First-principles data

Q: What does r2SCAN shifted to the HSE06 gap with spin–orbit coupling give for FrLiCdPo2 (space group I-4m2, #119)?
A: The refractive index extrapolated to infinite wavelength is 2.82, the high-frequency dielectric constant is 7.95, the refractive index at 589 nm is 3.11, the static electronic birefringence is 0.038, the Δn(589 nm) is 0.273 and the direct optical absorption onset E_onset at 1 μm⁻¹ is 0.72 eV.

Task: estimate the r2SCAN+U shifted to the HSE06 gap result for NaCrVCl6 (space group P-31c).
Answer: refractive index extrapolated to infinite wavelength 1.90, high-frequency dielectric constant 3.61, refractive index at 589 nm 2.56, static electronic birefringence 0.123, Δn(589 nm) 1.159 and direct optical absorption onset E_onset at 1 μm⁻¹ 1.98 eV

Q: What does r²SCAN give for ScMg2In4 (space group Cmmm, #65)?
A: The average atomic basin volume of scandium from Bader analysis is 13.2 Å^3, the average atomic basin volume of magnesium from Bader analysis is 9.0 Å^3 and the average atomic basin volume of indium from Bader analysis is 34.9 Å^3.

Q: What does r²SCAN give for Sr2Pd4In5 (space group Fmmm)?
A: The interband contribution to ε2 at 0.5 eV is 91, the interband contribution to ε2 at 0.75 eV is 39, the interband contribution to ε2 at 1 eV is 22, the interband contribution to ε2 at 1.25 eV is 16, the interband contribution to ε2 at 1.5 eV is 16 and the interband contribution to ε2 at 2 eV is 11.

Task: estimate the r²SCAN result for Y4IrSn3 (space group Pmm2, #25).
Answer: modulus of rigidity (G) 34.4 GPa, Young modulus 89.6 GPa, ν 0.30, ρ 7.19 g cm⁻³, bulk modulus B 75.3 GPa and universal anisotropy index (5G_V/GR + KV/KR − 6) 1.0

Task: estimate the r2SCAN+rVV10 result for Y6IrTe5 (space group C2/m, #12).
Answer: average atomic basin volume of yttrium from Bader analysis 16.9 Å^3, average atomic basin volume of iridium from Bader analysis 39.4 Å^3 and average atomic basin volume of tellurium from Bader analysis 41.8 Å^3

Q: What does r2SCAN+rVV10 give for ordered LaI0.5Br2.5 (space group Pm, #6)?
A: The average electron effective mass is 30.00 m_e.

Q: What does r2SCAN+rVV10 give for MnC10O2N8H8 (space group P-1, #2)?
A: The average electron effective mass is 2.70 m_e.

Task: estimate the r²SCAN result for Ac2CdOsO8 (space group P-1, #2).
Answer: Os 5d orbital occupancy per atom 4.6, normalized first moment of the occupied Os 5d projected density of states about the VBM -5.66 eV, O 2p orbital occupancy per atom 4.7 and normalized first moment of the occupied O 2p projected density of states about the VBM -2.06 eV

Task: estimate the r²SCAN result for GdURu2 (space group P4/mmm).
Answer: saturation magnetic polarisation Js 1.23 T and spin polarisation P(EF) 27 %

Q: What does r2SCAN+rVV10 give for Cs2TaBr5Cl (space group I4mm, #107)?
A: The magnitude of the Ta spin magnetic moment with spin-orbit coupling is 0.51 Bohr magnetons.

Task: estimate the r2SCAN+U result for Mn4CrF10 (space group R-3m).
Answer: Curie–Weiss θ -28 K